orthorhombic MgCuP in No. 62, neutral missing Mg atom (VMg), 24-atom supercell, referenced to the pure elements; r²SCAN+rVV10 (remark: doubtful: it includes the strain energy of another functional's geometry); formation energy 1.8 eV
AlSb in F-43m, neutral Sb-on-Al antisite, 54-atom cell, Sb-rich; DFT-PBEsol (remark: doubtful); formation energy 1.4 eV
monoclinic FeAsS in No. 14, neutral missing As atom (VAs), 36-atom supercell, referenced to the pure elements; MACE-MPA-0 (machine-learned potential); formation energy 2.2 eV
2H-CuInO2 in No. 194, neutral H interstitial defect (H_i), 32-atom supercell, referenced to the pure elements; PBE+D3 (remark: doubtful: it includes the strain energy of another functional's geometry); formation energy 0.6 eV
CdHgSe2 in P1, neutral Se vacancy (site 6 of 6), 24-atom cell, from the pure elements; r²SCAN+D4 (remark: doubtful: it includes the strain energy of another functional's geometry); formation energy 2.0 eV
trigonal Pt3TeSe5 in No. 156, neutral missing Se atom (VSe) (site 5 of 5), 36-atom supercell, referenced to the pure elements; PBE+D3(BJ); formation energy 2.2 eV
orthorhombic W3MoS8 in No. 44, neutral missing W atom (VW) (site 1 of 2), 24-atom supercell, referenced to the pure elements; rev-vdW-DF2 (remark: doubtful: it includes the strain energy of another functional's geometry); formation energy 5.9 eV
Te in Pm-3m, neutral O interstitial, 32-atom cell, from the pure elements; DFT-PBEsol; formation energy -0.4 eV
thortveitite-type Y2Si2O7, neutral missing Si atom (VSi), 33-atom supercell, referenced to the pure elements; r²SCAN+D3(BJ) (remark: doubtful: it includes the strain energy of another functional's geometry); formation energy 16.1 eV
orthorhombic In2Ga5P7 in No. 44, neutral missing In atom (VIn), 28-atom supercell, referenced to the pure elements; r²SCAN+D3(BJ)-ATM (remark: doubtful: it includes the strain energy of another functional's geometry); formation energy 4.5 eV
trigonal WMoSe3Te in No. 156, neutral missing Se atom (VSe) (site 6 of 6), 36-atom supercell, referenced to the pure elements; vdW-DF (remark: doubtful: it includes the strain energy of another functional's geometry); formation energy 2.6 eV
rhombohedral NaBiTi2O6 in No. 146, neutral Na-on-Ti antisite defect (NaTi) (6-fold site), 30-atom supercell, referenced to the pure elements; MACE-MPA-0 (machine-learned potential); formation energy 8.1 eV